In8Sc7BiSe16 in #12 was studied in r2SCAN, where its net magnetization equals 0.00 μB per atom.
A (112)-oriented surface of Sn3InNb12 in #47 was studied in r2SCAN, where its surface energy σ equals 2.01 J m-2.
Within r²SCAN+rVV10, Cu3Ti5 in #123 is found to have an incompressibility of 138 GPa.
A (210)-oriented surface of Mg2Si (magnesium silicide) in #62 was studied in r2SCAN, where its surface energy σ equals 0.77 J m-2.
Within r2SCAN, InMgF5 in #15 is found to have an elongation of the equilibrium crystal habit of 1.59, a flatness of the Wulff polyhedron of 1.05, a Wulff area ratio A_{hkl}/A_total for the dominant form of 46 %, a surface energy weighted by Wulff facet area fractions of 0.57 J m-2, a formation energy of a 5 nm nanoparticle of -3.161 eV/atom and a sphericity of the equilibrium crystal shape of 0.88.
V5Mg8O16 in #12 was studied in r²SCAN+U, where its E_f equals -2.72 eV/atom.
Within r²SCAN+rVV10, Sn7PtAg16Te16Se8 in #6 is found to have an incompressibility of 43 GPa.
Interstitial Si in ZrNbC2 in R-3m was studied in r2SCAN, where its binding energy of an extra silicon atom to the host lattice equals -4.40 eV, its V(host + one Si atom) − V(host) equals 17.8 Å³ and its change in the cell's net magnetic moment due to a single silicon interstitial equals 0.00 Bohr magnetons.
Within PBEsol, In4Sc2O9 in #165 is found to have a shear modulus μ of 67 GPa and an elastic modulus of 178 GPa.
AuSc3O6 in P-1 was studied in HSE06, where its calculated Eg equals 3.53 eV.
SiAsTe3 in #148 was studied in r²SCAN+rVV10, where its calculated Eg equals 0.78 eV.
Within r²SCAN+rVV10, NiAs-type IrSb is found to have a crystallographic density Dx of 13.48 g/cm³, an energy above the lowest-energy combination of other phases of 100 meV per atom, a cohesive energy (E_coh) of 5.42 eV/atom and a N(EF) of 0.44 per eV per atom.
The (102) surface of MgSnP2 in I-42d was studied in r²SCAN+rVV10, where its surface energy σ equals 0.93 J m-2.
Within r²SCAN (on a learned potential's structures, which DFT didn't relax again where its forces were small, with any size correction from that potential's own relaxations), MoCa3O6 in #148 is found to have an interstitial H migration barrier along the lowest-energy path of 0.978 eV.
Within r2SCAN, ZnInGaO4 in C2/m (temperature: 300, carriers: electrons, doping: 19) is found to have an n-type power factor anisotropy at room temperature (AMSET, best-axis peak over worst-axis value at the same doping) of 1.1, a maximum n-type thermoelectric figure of merit at room temperature for an assumed κL of 0.09, a conduction-band deformation potential of 5.8 eV, an ion-clamped dielectric constant passed to AMSET of 4.1, a DC dielectric constant specified in the AMSET settings of 11.9 and an effective polar-mode energy Epo of 66 meV.
Hf3Ni4As4 in Immm was studied in r²SCAN+rVV10, where its calculated Eg equals 0.00 eV.
H_i in Ho2CF2 in #164 was studied in the study of a defect (r²SCAN+rVV10, against HSE06's band edges), where its formation energy of the defect with the Fermi level at mid-gap, under growth conditions that favour it equals 0.33 eV.
Within r2SCAN, InRh3Sc2 in #166 is found to have a net transport spin polarization along the majority-spin direction of 0.00 %, a minimum plasma frequency over all directions of 3.17 eV, a highest Drude plasma frequency along any direction of 5.11 eV, a ρλ product of 13.2 10⁻¹⁶ Ω m², a ρ0λ along the optimal transport axis of 8.7 10⁻¹⁶ Ω m² and a worst-axis ρλ product of 17.8 10⁻¹⁶ Ω m².
Within r2SCAN, Ir3Si in #140 is found to have an E_f of -0.40 eV/atom. Experimentally, it has a formation enthalpy of -36.7 kcal/mol, or -0.398 eV/atom (298 K).
Within r2SCAN, Be_i in NbHfO4 in #109 is found to have a binding energy of an extra beryllium atom to the host lattice of 0.17 eV, a V(host + one Be atom) − V(host) of 5.8 Å³ and a change in the cell's net magnetic moment due to a single beryllium interstitial of 0.01 Bohr magnetons.
Si_i in ZnTi2N in #63 was studied in r2SCAN, where its binding energy of an extra silicon atom to the host lattice equals -0.69 eV, its V(host + one Si atom) − V(host) equals 12.3 Å³ and its change in the cell's net magnetic moment due to a single silicon interstitial equals 0.00 Bohr magnetons.
Within r2SCAN, La11Y12SbO24(O2)12 in Cm is found to have a net magnetization of 0.00 μB per atom.
Within r²SCAN+U, scaled to measurement, Ca4NF5 in #71 is found to have a Mn²⁺ emission energy (r2SCAN+U) of 1.84 eV.
Within r2SCAN, Sc2Mg2Hf in P63/mmc is found to have a shear modulus μ of 22 GPa and an elastic modulus of 57 GPa.